Calculated properties

Formula, Case, Functional, Remark, Result
free-standing (010) slab of polar orthorhombic (Pca21) Hf₀.₅Zr₀.₅O₂ with 4 cation layers, "polar axis c, Hf and Zr in alternate planes, with 2 H2O taken up on each face per 27 Å² cell", r2SCAN+rVV10, not checked against measurements, "ratio of mid-film to bulk polar displacement along the bulk polar direction 107 %; magnitude of the in-plane cation off-centering relative to the anions at the slab center 0.310 Å; absolute value of the out-of-plane polar displacement u_OOP (cations relative to anions, slab centre) 0.000 Å"
a free-standing (111) film of 5 cation layers cut from polar orthorhombic (Pca21) ZrO2, "polar axis c, with 6 H2O taken up on each face per 46 Å² cell", r2SCAN+rVV10, not checked against measurements, "ratio of mid-film to bulk polar displacement along the bulk polar direction 72 %; magnitude of the in-plane cation off-centering relative to the anions at the slab center 0.210 Å; cation off-centering with respect to the anion sublattice in the middle of the film, toward the positive face 0.064 Å"
free-standing (001) slab of polar orthorhombic (Pca21) HfO₂ with 6 cation layers, "polar axis c, at +3% biaxial strain, with 1 × (OH⁻ added on the positive face and H⁺ added on the negative face) per 28 Å² cell", r2SCAN+rVV10, not checked against measurements, "ratio of mid-film to bulk polar displacement along the bulk polar direction 123 %; magnitude of the in-plane cation off-centering relative to the anions at the slab center 0.014 Å; cation off-centering with respect to the anion sublattice in the middle of the film, toward the positive face 0.313 Å"
(0001) slab in vacuum with 2 cation layers cleaved from bulk wurtzite ZnO (space group P6_3mc), "2×2 cell, with 2 × (OH⁻ added on the positive face and H⁺ added on the negative face) per 36 Å² cell", r2SCAN+rVV10, not checked against measurements, "ratio of mid-film to bulk polar displacement along the bulk polar direction 103 %; magnitude of the in-plane cation off-centering relative to the anions at the slab center 0.035 Å; cation off-centering with respect to the anion sublattice in the middle of the film, toward the positive face 0.640 Å"
(10-10) slab in vacuum with 5 cation layers cleaved from bulk wurtzite AlN (space group P6_3mc), bare, r2SCAN+rVV10, not checked against measurements, "ratio of mid-film to bulk polar displacement along the bulk polar direction 102 %; magnitude of the in-plane cation off-centering relative to the anions at the slab center 0.600 Å; absolute value of the out-of-plane polar displacement u_OOP (cations relative to anions, slab centre) 0.000 Å"
(10-10) slab in vacuum with 6 cation layers cleaved from bulk wurtzite GaN (space group P6_3mc), "2×1 cell, with 2 H2O taken up on each face per 33 Å² cell", r2SCAN+rVV10, not checked against measurements, "ratio of mid-film to bulk polar displacement along the bulk polar direction 100 %; magnitude of the in-plane cation off-centering relative to the anions at the slab center 0.640 Å; absolute value of the out-of-plane polar displacement u_OOP (cations relative to anions, slab centre) 0.000 Å"